DFT results

| compound | symmetry | method | result |
|---|---|---|---|
| GaLa2Si3Zn4 | P-4m2 | DFT-r2SCAN | interband ε_2 at 0.5 eV 40; interband ε_2 at 0.75 eV 39; interband ε_2 at 1 eV 39; interband ε_2 at 1.25 eV 31; interband ε_2 at 1.5 eV 27; interband ε_2 at 2 eV 26 |
| P3SSc8Te3 | R-3m | DFT-r2SCAN | interband ε_2 at 3 eV 8.9; interband ε_2 at 5 eV 8.5 |
| Cu9S8 | Fm-3m | DFT-r2SCAN | interband ε_2 at 0.5 eV 70; interband ε_2 at 0.75 eV 22; interband ε_2 at 1 eV 6.5; interband ε_2 at 1.25 eV 2.2; interband ε_2 at 1.5 eV 1.6; interband ε_2 at 2 eV 2.4 |
| ThCr2Si2-type PrNi2As2 | I4/mmm | DFT-r2SCAN | interband ε_2 at 0.5 eV 46; interband ε_2 at 0.75 eV 39; interband ε_2 at 1 eV 32; interband ε_2 at 1.25 eV 20; interband ε_2 at 1.5 eV 20; interband ε_2 at 2 eV 13 |
| AgAl | Pmmn | DFT-r2SCAN | interband ε_2 at 3 eV 15; interband ε_2 at 5 eV 3.2 |
| Ti4CO | I41md | DFT-r2SCAN | interband ε_2 at 3 eV 14; interband ε_2 at 5 eV 8.2 |
| MgNiBi | P4/nmm | DFT-r2SCAN | interband ε_2 at 3 eV 18; interband ε_2 at 5 eV 14 |
| N2SSc3 | P-3m1 | DFT-r2SCAN | interband ε_2 at 0.5 eV 0.04; interband ε_2 at 0.75 eV 1.3; interband ε_2 at 1 eV 13; interband ε_2 at 1.25 eV 19; interband ε_2 at 1.5 eV 7.8; interband ε_2 at 2 eV 2.6 |
| Pd3SbZn | P21/m | DFT-r2SCAN | interband ε_2 at 3 eV 10; interband ε_2 at 5 eV 7.1 |
| Co2PtS4 | Fd-3m | DFT-r2SCAN | interband ε_2 at 0.5 eV 41; interband ε_2 at 0.75 eV 14; interband ε_2 at 1 eV 6.1; interband ε_2 at 1.25 eV 6.7; interband ε_2 at 1.5 eV 19; interband ε_2 at 2 eV 20 |
| Ru4TaZr5 | P4/mmm | DFT-r2SCAN | interband ε_2 at 3 eV 18; interband ε_2 at 5 eV 14 |
| NiP | Pbca | DFT-r2SCAN | interband ε_2 at 3 eV 16; interband ε_2 at 5 eV 9.8 |
| Sb2Si2Tm5 | Cmce | DFT-r2SCAN | interband ε_2 at 3 eV 10; interband ε_2 at 5 eV 11 |
| PdPt14W | P4/mmm | DFT-r2SCAN | interband ε_2 at 3 eV 12; interband ε_2 at 5 eV 5.4 |
| BaCu3In2 | Cmcm | DFT-r2SCAN | interband ε_2 at 0.5 eV 69; interband ε_2 at 0.75 eV 57; interband ε_2 at 1 eV 44; interband ε_2 at 1.25 eV 32; interband ε_2 at 1.5 eV 24; interband ε_2 at 2 eV 17 |
| YZn4Si2 | Cmmm | DFT-r2SCAN | interband ε_2 at 0.5 eV 63; interband ε_2 at 0.75 eV 54; interband ε_2 at 1 eV 49; interband ε_2 at 1.25 eV 44; interband ε_2 at 1.5 eV 34; interband ε_2 at 2 eV 27 |
| LaSc3Co | Pm-3m | DFT-r2SCAN | interband ε_2 at 0.5 eV 63; interband ε_2 at 0.75 eV 41; interband ε_2 at 1 eV 26; interband ε_2 at 1.25 eV 15; interband ε_2 at 1.5 eV 17; interband ε_2 at 2 eV 22 |
| Ba2SrGa2Sn2 | Immm | DFT-r2SCAN | interband ε_2 at 0.5 eV 3.8; interband ε_2 at 0.75 eV 6.9; interband ε_2 at 1 eV 15; interband ε_2 at 1.25 eV 15; interband ε_2 at 1.5 eV 12; interband ε_2 at 2 eV 16 |
| Mg2RhZn3 | R-3m | DFT-r2SCAN | interband ε_2 at 3 eV 17; interband ε_2 at 5 eV 6.2 |
| IrNi5Sc6 | Cmmm | DFT-r2SCAN | interband ε_2 at 3 eV 10; interband ε_2 at 5 eV 10 |
| IrLaZr | P4/nmm | DFT-r2SCAN | interband ε_2 at 3 eV 17; interband ε_2 at 5 eV 11 |
| Ru2HfSb | P4/mmm | DFT-r2SCAN | interband ε_2 at 3 eV 22; interband ε_2 at 5 eV 18 |
| HfTiN2 | I41/amd | DFT-r2SCAN | interband ε_2 at 0.5 eV 86; interband ε_2 at 0.75 eV 16; interband ε_2 at 1 eV 5.6; interband ε_2 at 1.25 eV 2.9; interband ε_2 at 1.5 eV 2.0; interband ε_2 at 2 eV 1.4 |
| Ag2PtY3 | P-3m1 | DFT-r2SCAN | interband ε_2 at 3 eV 4.7; interband ε_2 at 5 eV 7.9 |